clean α-Al2O3(0001) surface, reaction AlCl3(PMe3)* + PMe3(g) → AlCl3(PMe3)2* at a top Al atom (originally bonded to 3 O), periodic surface cell, 1.37 nm² in area; RPBE//r2SCAN+rVV10 (remark: not checked against measurements; a state may be metastable); ΔE of ligand uptake: 0.52 eV